Simulation summary

HSE06 hybrid DFT gives LaPd2Cd in R-3m a cell volume per atom of 22.3 Å³/atom. PBE0 gives ZnInGaTe₂Se₂ in C2, monoclinic a cell volume per atom of 29.3 Å³/atom. r2SCAN+D3(BJ)-ATM gives NaAgLiRhH₆ in F4̄3m, cubic an E_f of -0.26 eV/atom. DD-RSH-CAM gives HgMoO₄ in C2/c, monoclinic (+2.4% biaxial strain in the (100) plane, other dimensions held) a calculated direct band gap of 4.927 eV.